Relaxed structures from a DFT study of Mn on In's site at the In core of the perfect 60° dislocation in InP (F-43m)

They can include metastable forms and reference structures, such as a clean host or a free molecule. Learned potentials proposed many of the starting structures, and made any amorphous part.

The defect in the dipole's cell (In287MnP288, charge -2, net moment 4 μB), relaxed in r2SCAN:
576
Lattice="19.6787 -20.5315 -0.9592 23.5939 20.5315 0.4259 0 0 16.707" pbc="T T T"
P 23.945 -3.834 -0.061
In 19.056 -2.972 -0.065
P 16.713 -3.88 0.041
In 26.376 -2.991 -0.013
P 21.716 -7.249 0.125
P 29.096 -7.165 0.144
In 24.124 -6.392 0.096
P 21.511 -17.527 0.206
In 23.969 -16.65 0.202
P 24.137 -14.082 0.223
In 26.584 -13.241 0.229
P 26.647 -10.657 0.192
In 21.778 -9.809 0.201
In 29.081 -9.769 0.219
In 16.907 -6.419 0.208
In 31.518 -6.152 0.199
P 31.541 -3.522 0.174
P 11.42 -0.632 0.238
In 16.791 -16.686 0.268
P 16.944 -14.129 0.338
In 19.338 -13.24 0.263
P 19.379 -10.682 0.262
In 14.618 -9.854 0.399
P 14.551 -7.322 0.41
In 34.148 -2.906 0.388
P 12.24 -10.722 0.538
In 12.063 -3.085 0.453
In 9.825 -6.619 0.644
P 42.137 -0.461 0.56
In 37.454 0.425 0.592
P 34.997 -0.429 0.65
P 7.41 -7.335 0.771
P 9.803 -4.129 0.802
P 37.989 2.951 0.77
In 5.354 -2.928 0.932
In 35.845 7.289 0.894
In 33.433 4.035 0.956
P 33.432 6.551 1.014
P 6.041 -0.442 1.14
In 1.312 0.471 1.095
P 31.079 3.161 1.137
In 31.015 10.677 1.115
In 8.573 0.391 1.164
P 9.212 2.905 1.194
In 28.663 7.342 1.219
P 28.617 9.872 1.23
In 11.795 3.619 1.28
P 11.772 6.264 1.257
P 26.308 6.422 1.324
In 14.187 7.223 1.322
P 14.205 9.836 1.258
P 21.482 9.815 1.346
In 16.642 10.683 1.323
In 23.879 10.695 1.317
P 16.722 13.263 1.317
P 23.948 13.253 1.348
In 26.339 14.161 1.302
P 16.854 2.958 1.448
In 26.461 3.873 1.392
P 19.112 6.39 1.387
In 21.517 7.252 1.379
In 19.166 14.1 1.361
P 19.397 16.662 1.422
P 26.541 16.71 1.394
In 21.851 17.55 1.432
P 14.92 -0.554 1.47
P 24.112 2.96 1.486
In 19.264 3.825 1.48
In 17.262 0.406 1.633
P 22.169 -0.458 1.728
P 29.3 -0.505 1.705
In 24.545 0.422 1.72
P 20.285 -3.845 2.043
In 22.674 -2.987 2.002
In 31.394 0.777 2.009
P 27.767 -3.737 2.067
In 15.502 -3.005 2.111
Mn 30.135 -2.861 2.136
P 25.388 -7.226 2.192
In 20.49 -6.396 2.207
In 27.806 -6.302 2.206
P 17.933 -17.567 2.346
In 20.349 -16.655 2.302
P 20.523 -14.096 2.345
In 22.939 -13.222 2.312
P 22.996 -10.657 2.29
P 30.277 -10.71 2.317
In 25.419 -9.795 2.273
P 18.11 -7.275 2.297
P 32.725 -7.148 2.303
In 15.794 -13.243 2.438
In 18.186 -9.823 2.355
In 35.195 -6.377 2.442
P 15.804 -10.701 2.476
In 13.36 -6.484 2.512
P 13.222 -3.962 2.52
P 35.381 -3.806 2.482
In 11.044 -9.919 2.644
In 37.888 -2.995 2.554
P 11.014 -7.408 2.714
P 38.587 -0.493 2.659
In 41.024 0.431 2.66
In 34.026 0.651 2.787
In 6.284 -6.439 2.876
In 8.774 -3.172 2.918
In 36.924 3.904 2.875
P 6.372 -3.903 3.001
P 34.538 3.139 3.027
P 37.003 6.436 2.968
In 32.251 7.355 3.123
P 2.447 -0.42 3.181
In 4.915 0.47 3.221
P 5.476 3.001 3.248
P 32.215 9.874 3.187
P 9.524 -0.73 3.284
In 7.987 3.807 3.277
In 29.946 3.995 3.276
P 8.104 6.391 3.281
P 29.868 6.522 3.288
In 10.568 7.205 3.332
In 27.438 10.737 3.319
In 13.003 10.771 3.33
In 13.558 0.262 3.434
P 13.136 2.846 3.391
P 15.449 6.375 3.428
In 25.111 7.277 3.414
P 17.858 9.814 3.418
P 25.063 9.832 3.398
In 20.278 10.671 3.434
P 20.36 13.236 3.448
P 27.477 13.275 3.377
In 22.774 14.118 3.442
P 27.649 2.997 3.482
In 15.553 3.788 3.504
P 22.73 6.396 3.47
In 17.873 7.239 3.465
P 23.007 16.675 3.512
In 25.425 17.597 3.493
P 20.515 2.969 3.586
In 22.901 3.839 3.559
P 18.539 -0.456 3.763
P 25.777 -0.467 3.84
In 20.915 0.423 3.775
In 28.122 0.474 3.757
P 23.943 -3.836 4.116
In 19.055 -2.973 4.111
In 26.372 -2.995 4.083
P 16.712 -3.88 4.218
P 31.58 -3.549 4.201
P 21.715 -7.25 4.301
P 29.1 -7.165 4.306
In 24.124 -6.395 4.264
P 21.515 -17.526 4.384
In 16.796 -16.685 4.445
In 23.972 -16.649 4.379
P 24.139 -14.082 4.4
In 19.34 -13.239 4.439
In 26.585 -13.242 4.405
P 19.379 -10.682 4.438
P 26.648 -10.658 4.367
In 21.779 -9.809 4.376
In 29.082 -9.769 4.39
In 16.906 -6.419 4.385
In 31.529 -6.168 4.368
P 11.42 -0.631 4.415
P 16.947 -14.128 4.514
In 14.617 -9.855 4.576
P 14.55 -7.323 4.587
In 12.063 -3.084 4.63
In 34.156 -2.929 4.573
P 12.239 -10.723 4.716
P 42.153 -0.464 4.743
In 9.825 -6.617 4.82
P 35.054 -0.462 4.791
In 37.498 0.42 4.757
P 7.409 -7.33 4.945
P 37.997 2.951 4.946
P 9.803 -4.127 4.978
In 5.354 -2.928 5.108
In 33.416 4.027 5.147
In 35.842 7.287 5.074
P 33.43 6.546 5.194
P 6.037 -0.441 5.316
In 8.57 0.391 5.34
In 1.323 0.471 5.275
In 31.013 10.683 5.289
P 9.211 2.905 5.37
P 31.086 3.114 5.368
P 11.771 6.264 5.433
In 28.65 7.362 5.364
P 14.204 9.835 5.434
P 28.611 9.889 5.391
In 11.794 3.618 5.456
P 26.307 6.414 5.494
In 14.187 7.222 5.499
P 21.483 9.815 5.523
In 16.642 10.68 5.501
In 23.881 10.695 5.492
P 16.724 13.259 5.495
P 23.947 13.254 5.524
In 19.166 14.098 5.539
In 26.34 14.159 5.479
P 14.921 -0.552 5.647
P 16.856 2.959 5.624
In 26.462 3.86 5.566
P 19.113 6.391 5.564
In 21.519 7.252 5.556
P 19.4 16.659 5.596
P 26.54 16.709 5.57
In 21.853 17.55 5.607
P 24.107 2.961 5.659
In 19.266 3.825 5.656
In 17.265 0.407 5.811
P 22.154 -0.462 5.897
P 29.334 -0.425 5.903
In 24.524 0.422 5.879
P 20.285 -3.846 6.22
P 27.691 -3.793 6.237
In 22.672 -2.987 6.177
In 30.155 -2.89 6.244
In 15.503 -3.002 6.288
In 25.416 -9.805 6.448
P 25.379 -7.236 6.366
In 20.49 -6.397 6.383
In 27.806 -6.361 6.378
P 17.936 -17.567 6.523
In 20.35 -16.656 6.479
P 20.522 -14.097 6.522
In 22.939 -13.225 6.489
P 22.993 -10.661 6.466
P 30.276 -10.711 6.492
In 18.187 -9.822 6.531
P 18.11 -7.274 6.473
P 32.73 -7.154 6.48
In 31.431 0.8 6.479
In 15.798 -13.241 6.614
In 35.201 -6.385 6.624
P 15.806 -10.699 6.652
In 13.362 -6.481 6.688
P 13.223 -3.959 6.697
P 35.401 -3.816 6.659
In 37.905 -2.992 6.73
In 11.046 -9.912 6.819
P 38.602 -0.492 6.841
In 41.034 0.431 6.839
P 11.015 -7.402 6.891
In 34.147 0.631 6.921
In 6.283 -6.439 7.053
In 8.774 -3.172 7.095
In 36.931 3.906 7.052
P 37.009 6.439 7.144
P 6.372 -3.903 7.177
P 34.548 3.141 7.207
In 32.244 7.371 7.292
P 2.446 -0.421 7.365
In 4.914 0.47 7.401
P 5.476 3 7.426
In 29.914 4.089 7.403
P 29.842 6.599 7.448
P 32.216 9.889 7.361
P 9.523 -0.729 7.46
In 7.987 3.806 7.454
P 8.104 6.391 7.458
In 10.568 7.204 7.508
In 27.442 10.73 7.497
In 13.004 10.764 7.509
In 13.558 0.263 7.611
P 13.136 2.846 7.567
P 15.449 6.375 7.604
P 22.734 6.395 7.647
In 17.873 7.238 7.643
In 25.117 7.277 7.585
P 17.859 9.813 7.596
P 25.065 9.831 7.573
In 20.279 10.671 7.612
P 20.36 13.236 7.627
P 27.478 13.27 7.554
In 22.775 14.118 7.62
P 27.656 2.987 7.65
In 15.554 3.788 7.681
In 22.901 3.837 7.736
P 23.005 16.676 7.691
In 25.424 17.597 7.67
P 20.516 2.969 7.764
P 18.543 -0.454 7.942
In 28.051 0.442 7.937
P 25.714 -0.48 8.01
In 20.921 0.424 7.956
P 23.937 -3.846 8.292
In 19.057 -2.971 8.288
In 26.357 -2.988 8.29
In 24.121 -6.403 8.443
P 16.714 -3.877 8.395
P 31.588 -3.548 8.439
P 26.645 -10.66 8.545
P 21.712 -7.253 8.478
P 29.096 -7.175 8.49
In 31.526 -6.194 8.544
P 21.514 -17.528 8.564
In 16.797 -16.684 8.622
In 23.97 -16.651 8.557
P 24.137 -14.084 8.578
In 19.34 -13.24 8.617
In 26.584 -13.245 8.582
P 19.378 -10.683 8.615
In 21.777 -9.812 8.553
In 29.082 -9.783 8.569
In 16.91 -6.416 8.562
P 11.42 -0.63 8.591
P 16.947 -14.128 8.691
In 34.223 -2.88 8.737
In 14.623 -9.848 8.753
P 14.553 -7.317 8.764
In 12.063 -3.083 8.807
P 12.245 -10.709 8.892
P 42.143 -0.461 8.933
In 37.511 0.416 8.943
In 9.825 -6.615 8.997
P 35.082 -0.432 9
P 7.41 -7.328 9.123
P 38.002 2.948 9.122
P 9.803 -4.126 9.155
In 35.853 7.304 9.246
In 5.354 -2.928 9.285
In 33.431 4.074 9.315
P 33.438 6.585 9.363
P 6.039 -0.442 9.494
In 8.571 0.39 9.517
In 1.317 0.47 9.458
P 9.211 2.905 9.548
P 31.046 3.31 9.505
In 31.014 10.684 9.467
In 31.459 0.806 9.634
In 11.795 3.618 9.633
P 11.771 6.263 9.61
In 28.652 7.364 9.563
P 14.206 9.833 9.613
P 28.612 9.891 9.578
In 26.461 3.865 9.72
P 19.114 6.391 9.74
P 26.307 6.418 9.672
In 14.188 7.22 9.677
In 21.52 7.251 9.731
P 21.484 9.814 9.699
In 16.644 10.678 9.68
In 23.883 10.694 9.668
P 16.726 13.258 9.679
P 23.949 13.253 9.7
In 19.169 14.099 9.719
In 26.342 14.158 9.655
P 26.541 16.708 9.747
P 14.921 -0.552 9.824
P 16.855 2.959 9.801
P 24.109 2.96 9.837
In 19.266 3.825 9.833
P 19.4 16.661 9.78
In 21.853 17.551 9.788
In 17.265 0.407 9.988
P 22.158 -0.461 10.084
P 29.297 -0.397 10.07
In 24.529 0.423 10.081
P 20.286 -3.846 10.397
P 27.684 -3.791 10.424
In 22.673 -2.986 10.357
P 25.377 -7.236 10.545
In 15.503 -3.002 10.465
In 30.124 -2.843 10.454
P 22.992 -10.661 10.644
In 25.415 -9.807 10.627
In 20.49 -6.397 10.561
In 27.803 -6.361 10.562
P 17.932 -17.569 10.702
In 20.348 -16.657 10.658
P 20.521 -14.098 10.7
In 22.938 -13.226 10.667
P 30.277 -10.713 10.672
In 18.186 -9.824 10.708
P 18.11 -7.276 10.651
P 32.728 -7.15 10.66
In 15.791 -13.246 10.79
P 15.805 -10.703 10.829
In 35.2 -6.378 10.803
P 35.389 -3.806 10.849
In 13.362 -6.48 10.866
P 13.223 -3.959 10.874
In 37.899 -2.99 10.912
In 11.046 -9.911 10.997
P 38.578 -0.488 11.045
In 41.017 0.431 11.032
In 33.855 0.636 11.028
P 11.015 -7.401 11.068
In 6.284 -6.439 11.231
In 36.904 3.892 11.216
In 8.774 -3.172 11.272
P 37.001 6.429 11.316
P 6.372 -3.903 11.355
P 34.523 3.106 11.358
P 2.447 -0.423 11.543
In 32.246 7.37 11.472
P 32.216 9.888 11.54
P 9.524 -0.729 11.637
In 4.915 0.469 11.578
P 5.476 2.999 11.604
In 7.987 3.805 11.632
In 29.9 4.062 11.613
P 8.103 6.39 11.636
P 29.849 6.581 11.645
P 13.137 2.846 11.745
In 10.569 7.201 11.686
In 27.44 10.736 11.679
In 13.004 10.762 11.686
P 27.478 13.274 11.733
In 13.559 0.263 11.788
P 27.63 3.019 11.836
P 15.45 6.375 11.783
P 22.733 6.396 11.824
In 17.875 7.237 11.82
In 25.115 7.277 11.763
P 17.861 9.812 11.775
P 25.065 9.831 11.751
In 20.281 10.669 11.788
P 20.363 13.235 11.804
In 22.778 14.116 11.797
In 25.427 17.594 11.848
P 20.516 2.968 11.941
In 15.555 3.788 11.858
In 22.901 3.839 11.912
P 23.008 16.674 11.869
P 18.54 -0.455 12.12
In 20.917 0.424 12.137
In 28.113 0.51 12.123
P 25.774 -0.454 12.199
P 23.944 -3.836 12.472
In 19.056 -2.972 12.465
In 26.363 -2.971 12.485
In 24.125 -6.395 12.624
P 16.713 -3.879 12.571
P 31.567 -3.548 12.62
P 21.512 -17.528 12.741
In 23.969 -16.651 12.734
P 26.644 -10.661 12.723
In 21.778 -9.81 12.731
In 29.081 -9.783 12.749
P 21.716 -7.25 12.656
P 29.092 -7.176 12.67
In 16.908 -6.418 12.739
In 31.52 -6.195 12.725
In 16.784 -16.687 12.795
P 24.136 -14.084 12.755
In 19.336 -13.241 12.793
In 26.583 -13.245 12.76
P 19.378 -10.683 12.792
P 11.421 -0.63 12.768
P 16.942 -14.13 12.868
In 14.62 -9.852 12.929
P 14.552 -7.32 12.94
In 34.189 -2.87 12.924
In 12.063 -3.083 12.984
P 12.243 -10.717 13.067
P 42.145 -0.465 13.111
P 34.917 -0.372 13.12
In 37.402 0.431 13.103
In 9.826 -6.615 13.175
P 7.41 -7.329 13.302
P 9.803 -4.126 13.332
P 37.982 2.95 13.292
In 35.85 7.294 13.419
In 5.355 -2.929 13.463
In 33.447 4.048 13.466
P 33.436 6.562 13.538
In 1.317 0.47 13.635
In 31.015 10.684 13.646
P 6.041 -0.443 13.671
In 8.572 0.39 13.694
P 9.212 2.905 13.725
P 31.078 3.224 13.677
In 28.651 7.37 13.742
In 11.795 3.618 13.81
P 11.772 6.264 13.788
P 14.205 9.836 13.791
P 28.612 9.895 13.759
In 23.883 10.693 13.846
In 26.342 14.156 13.836
In 26.445 3.878 13.918
P 19.114 6.39 13.918
P 26.305 6.428 13.854
In 14.187 7.222 13.854
In 21.52 7.251 13.91
P 21.485 9.814 13.877
In 16.643 10.68 13.856
P 16.725 13.26 13.854
P 23.95 13.251 13.878
In 19.169 14.098 13.895
P 26.543 16.706 13.925
P 14.921 -0.553 14.001
P 16.857 2.958 13.978
P 24.101 2.96 14.017
In 19.267 3.824 14.011
P 19.399 16.659 13.957
In 21.853 17.547 13.964
In 17.264 0.406 14.166
P 22.165 -0.458 14.258
P 29.304 -0.422 14.265
In 24.539 0.424 14.254
In 22.674 -2.984 14.537
In 31.398 0.866 14.526
P 20.287 -3.844 14.573
P 27.693 -3.783 14.61
In 15.502 -3.004 14.641
P 25.379 -7.231 14.724
In 20.491 -6.395 14.738
In 27.806 -6.354 14.746
In 30.157 -2.886 14.698
In 20.341 -16.658 14.832
In 22.936 -13.225 14.843
P 22.992 -10.66 14.821
In 25.415 -9.802 14.805
P 18.111 -7.274 14.827
P 32.723 -7.141 14.842
P 17.922 -17.57 14.874
P 20.519 -14.098 14.875
P 30.277 -10.709 14.852
In 18.187 -9.822 14.885
In 15.795 -13.241 14.968
P 15.805 -10.7 15.006
In 13.361 -6.483 15.042
In 35.195 -6.369 14.973
P 35.387 -3.795 15.018
P 13.223 -3.961 15.05
In 37.894 -2.986 15.086
In 11.047 -9.915 15.173
P 11.015 -7.405 15.245
P 38.535 -0.474 15.186
In 40.989 0.431 15.19
In 34.023 0.66 15.314
In 6.284 -6.441 15.409
In 8.774 -3.173 15.449
In 36.931 3.907 15.4
P 6.372 -3.904 15.533
P 34.544 3.148 15.543
P 37.005 6.439 15.495
In 32.256 7.361 15.648
P 2.451 -0.423 15.717
P 32.217 9.88 15.716
P 9.523 -0.73 15.814
In 4.917 0.469 15.754
P 5.477 3 15.78
In 7.988 3.807 15.808
In 29.914 4.057 15.783
P 8.104 6.391 15.813
P 29.858 6.57 15.815
P 13.136 2.845 15.921
In 10.569 7.205 15.863
In 25.113 7.281 15.946
P 17.86 9.812 15.95
P 25.064 9.834 15.931
In 27.442 10.73 15.863
In 13.002 10.772 15.863
P 27.478 13.27 15.913
In 13.557 0.262 15.964
P 27.64 3.015 16.008
In 15.554 3.788 16.034
P 15.449 6.375 15.958
P 22.732 6.396 16.003
In 17.873 7.237 15.996
In 20.279 10.669 15.964
P 20.362 13.234 15.98
In 22.776 14.116 15.973
P 23.007 16.673 16.045
In 25.425 17.596 16.023
P 20.516 2.968 16.12
In 22.901 3.839 16.095
P 18.544 -0.454 16.296
In 20.923 0.423 16.313
In 28.096 0.503 16.345
P 25.766 -0.47 16.371
